Calculated properties

compound  space group  system  functional  remark  result
TaC  No. 225  copper interstitial migration  r²SCAN  -  Bader charge on Cu in the most stable configuration 0.15 e; magnetic moment of Cu in the lowest-energy state 0.0 μ_B; ΔV_rel (ground state) 16.0 Å3; shortest Cu-C distance in the lowest-energy state 1.96 angstrom; shortest Cu-Ta distance in the lowest-energy state 2.29 angstrom
a-SiO2 (4.1 OH/nm²)  -  reaction O-H* + SiH2I2 → O-SiHI2* + H2 (first ligand exchange), computational cell spanning 1.45 nm^2  transition-state theory on r2SCAN+rVV10  this method missed its lab check on barriers; a lower path may exist; one patch of a glass that a learned potential made  log_10 k(300 °C) for barrier crossing by the adsorbed reactant (k in s⁻¹) 1.2; log_10 k(400 °C) for barrier crossing by the adsorbed reactant (k in s⁻¹) 2.7
H2 adsorbed on the Ru(0001) surface with 1.3 preadsorbed EtCp ligands per nm²  -  periodic surface cell of 1.59 square nanometres  RPBE//rev-vdW-DF2  the same calculation in rev-vdW-DF2 missed its lab check on clean surfaces; an adsorbed state may be short-lived; it may split as it lands; the clean surface's cell may differ in width  adsorption energy penalty vs. the clean surface (positive = weaker binding) 0.02 eV
Br atom loss from gaseous SiBr4 to form SiBr3  -  -  B2GP-PLYP-D3(BJ)//ωB97X-D3(BJ)  not checked against measurements  bond dissociation energy at 0 K 3.71 eV
Mo(CH3)Cl(a) → Mo(CH3)(a) + Cl(a) on the Mo(321) facet  -  -  RPBE//rev-vdW-DF2  this method puts whole depositions too far uphill  energy change of the surface reaction, each species adsorbed on its own -0.43 eV
GeClI2 + Cl⁻ channel of DEA to gaseous GeCl2I2  -  -  ωB97M-V//ωB97X-D3(BJ)  not checked against measurements  Eth (thermochemical, 0 K) -0.01 eV
Rh  Fm-3m  Ge on Rh's site next to a vacancy of Rh, in the lowest form on its migration path  r²SCAN  the same calculation in PBEsol missed its lab check  algebraically smallest eigenvalue of Pij, the elastic dipole tensor (positive if the crystal expands) -8.4 eV; intermediate eigenvalue of the elastic dipole tensor (positive for lattice expansion) -8.0 eV; maximum eigenvalue of the elastic dipole tensor Pij (positive = expansive) -7.6 eV
interstitial H in amorphous In-Ga-Zn oxide (In:Ga:Zn = 1:1:2)  -  162-atom sample no. 2, Fermi level at the conduction band minimum, against ½H2  HISS  a learned potential made the glass; not checked against measurements; includes a lasting rearrangement of the glass  defect formation energy at the lowest-energy site (q = -1, OH beside two trapped electrons) -0.88 eV
CH2OH* → CHOH* + H* on N/Ti-terminated TiN(100)  -  -  rev-vdW-DF2  -  length of the breaking C-H bond in the transition state 1.78 angstrom; ν‡ (magnitude of the imaginary frequency, fixed slab) 583 1/cm; net Bader charge of the adsorbate at the transition state -0.15 e; ΔZPE‡ (forward) -0.11 eV
cubic Y2O3  No. 206  yttrium vacancy (V_Y), charge +1, spin 1, on the Y site with 6 O at a mean 2.28 Å, about C1 symmetry, nucleus: Y with 6 O at 2.21 to 2.33 Å, 2.28 Å from the atom with the most spin  DD-PBE0 on HSE06 geometries  the state is in doubt  local spin population from Voronoi analysis -0.009 electrons
amorphous In-Ga-Zn oxide (In:Ga:Zn = 10:1:1)  -  18 non-hydroxyl O atoms (those within 4 Å of the defect) at an O vacancy holding two H (charge +2; as one H on metal and a hydroxyl; the missing O was bonded to 2 In, 1 Ga and 1 Zn; nearest metals In at 2.1 Å, Zn at 2.2 Å, In at 2.2 Å, Ga at 2.4 Å and Ga at 3.7 Å)  r²SCAN  not checked against measurements; a learned potential made the glass; without the cell's charged background, about 0.2 eV higher per unit of positive charge  mean initial-state ΔEB(O 1s) relative to the same atoms with no defect 0.21 eV
clean W(110) surface  -  HfI4 adsorbed on a full inhibitor layer of (dimethylamino)trimethylsilane (bound by SiMe3(NMe2) → SiC5H14N* + ½ H2; 2.0 per nm²), less one molecule per cell,, 1.48 nm² periodic slab model  r2SCAN+rVV10  -  shortest iodine–tungsten distance, from the molecule to the surface 2.84 angstrom; shortest hafnium–tungsten distance, from the molecule to the surface 2.73 angstrom; Δz of the precursor's Hf from the undisturbed layer's top heavy atom, positive above it -2.6 angstrom; net Bader charge of the adsorbed molecule -0.72 e
initially bare m-HfO2(-111) after adsorption of 5.3 HCl/nm²  -  reaction HCl(g) → HCl(surface, split or whole), in-plane supercell area: 1.31 nm2  RPBE//r2SCAN+rVV10  not checked against measurements; a rebuilt layer, which a real surface needn't reach  mean differential reaction energy over the range from zero to this coverage -0.86 eV; coverage-averaged reaction energy, 3.1 nm⁻² → this coverage -0.53 eV
Si(111) slab with every first-layer Si singly terminated by Cl  -  reacted InMe3 (split into C2H6ClIn (with Cl from the slab, with no bond to the surface) and CH3 (on Si)), θ = 0.87 nm⁻²  r2SCAN on r2SCAN+rVV10 geometries  other products may be lower  ΔVL on adsorption with respect to the adsorbate-free substrate -0.03 eV
nickeline (NiAs)  P63/mmc  -  HSE06  not checked against measurements; the lattice has imaginary phonons at 295 K in one or more functionals  ballistic conductance per unit area across the (0001) plane 0.922 ×10¹⁵ S/m²; ballistic conductance per unit area across the (10-10) plane 0.800 ×10¹⁵ S/m²; ballistic conductance per unit area across the (11-20) plane 0.833 ×10¹⁵ S/m²; ballistic conductance per unit area across the (10-11) plane 0.820 ×10¹⁵ S/m²; mean ballistic G/A, averaged over all planes 0.823 ×10¹⁵ S/m²
tetragonal (P42/nmc) ZrO2 doped with 12.5 at.% Ti (cation basis)  -  relaxed lattice parameters and positions (zero stress), one Zr28Ti4O64 SQS, no configurational averaging  r²SCAN  the same calculation in r2SCAN+rVV10 missed its lab check; the tetragonal cell is distorted, and is tetragonal only on average  direction-averaged clamped-strain static permittivity 52.9; minimum principal value of the static relative permittivity tensor at fixed strain 19.3; intermediate principal value of the clamped static dielectric tensor 68.7; highest principal component of the static clamped-strain permittivity 70.6
first intermediate in the aqueous oxidation of the Si-Si bond of Si(SiH3)(OH)2-SiH3 (a cluster model of silicon) by H2O2  -  3 further explicit waters, etchant at 1 mol/L, multistep oxidation; at this point: adduct  B3LYP-D4/C-PCM  -  length of the Si–Si bond to the leaving group 2.371 angstrom
substrate-free film of 8 cation layers cut parallel to (100) from crystalline SnO2 of the α-PbO2 structure type (Pbcn)  -  indexed with a = 4.7 Å, b = 5.7 Å, c = 5.2 Å, no adsorbates  r2SCAN+rVV10  not checked against measurements  cation layer 1–2 spacing (surface layer = 1, avg. of both sides) 2.337 angstrom; cation layer 2–3 spacing (surface layer = 1, avg. of both sides) 2.351 angstrom; cation layer 3–4 spacing (surface layer = 1, avg. of both sides) 2.357 angstrom; cation layer 4–5 spacing (surface layer = 1, avg. of both sides) 2.354 angstrom
Cu  No. 225  free-standing [100] NW (diameter 0.75 nm), 14 atoms per unit cell  RPBE on rescaled r2SCAN geometries  -  Fermi-level DOS per atom 0.468 states/(eV atom)
monoclinic P21/c phase of HfO2 with 6.25 cat.% La, a compensating O-vacancy site fraction of 1.56% and an uncompensated one of 1.56%  -  relaxed lattice parameters and positions (zero stress), one Hf30La2O62 SQS, no configurational averaging  PBEsol  not checked against measurements  calculated energy band gap (counting any defect levels) 0.4 eV
amorphous Ga-Zn oxide (Ga:Zn = 5:1)  -  H atom (neighbours Ga at 1.55 Å (which has 3 O); nearest O at 2.71 and 2.76 Å) at an O vacancy holding one H (charge 0; as H on metal; the missing O was bonded to 3 Ga; nearest metals Ga at 1.9 Å, Ga at 1.9 Å, Ga at 2.0 Å, Ga at 3.6 Å and Zn at 3.7 Å)  HSE06 on r2SCAN geometries  not checked against measurements; a learned potential made the glass; this form is never the stable one in HSE06  isotropic hyperfine constant A_iso of ¹H 92 MHz; A_min(¹H) (hyperfine principal value of smallest magnitude) 87.0 MHz; intermediate-magnitude principal value of the ¹H hyperfine tensor 88.0 MHz; ¹H hyperfine coupling tensor principal component (largest in magnitude) 103 MHz
Mg substitutional at the Mo site of freestanding single-layer 2H-MoS2  -  -  r2SCAN+rVV10+SOC  such values missed their lab check  (-/2-) level relative to the valence band maximum 1.92 eV; (-/2-) level's depth below the conduction band minimum -0.19 eV; ε(-1/-2) − E_vac -4.21 eV
OH⁻-mediated Ge–Ge scission of Ge(GeH3)(SiH3)(OH)-GeH3 (a cluster representing SiGe) in aqueous medium  -  3 added explicit waters, c(etchant) = 1 mol/L, along the associative path  ωB97M-V/SMD//B3LYP-D4  this method missed its lab check; ωB97M-V's barriers for Ge and SiGe are far above those from measured etch rates  gas-phase electronic energy component of the Gibbs free energy of activation at 25 °C -49.3 kJ/mol; continuum solvation component of the Gibbs free energy barrier at 25 °C 79.6 kJ/mol; zero-point component ΔE_ZPE of the Gibbs activation energy at 25 °C -2.3 kJ/mol; thermal enthalpy component of the free energy barrier at 25 °C -1.4 kJ/mol; -TΔS term in the Gibbs free energy barrier at 25 °C 56.5 kJ/mol
gaseous Sc(cyclo[C(CH2)CHCHCHCH])(MeCp)2  -  -  ωB97X-D3(BJ)  -  magnitude of the dipole moment 1.67 D